| Compound | Symmetry | System | expt. | Functional | Remark | Result |
|---|---|---|---|---|---|---|
| NbHfPb2O6 | P4/mmm | - | - | PBE | - | cell volume per atom 14.0 Å3/atom |
| monoclinic InGaO<sub>3</sub> | C2/m | - | band gap 3.3 eV (β-Ga2O3 type, approximate) | PBE+D4 | - | theoretical bandgap energy 1.46 eV |
| Si<sub>2</sub>GeO<sub>6</sub> | C222 | +3% biaxial strain in the (100) plane, other dimensions held | - | PBEsol | - | mean distance to the closest neighbouring atom 1.660 angstrom |
| NaCrSe<sub>2</sub> | R-3m | - | - | LDA | doubtful | m<sub>h</sub>* (harmonic average over directions) 2.992 m_e |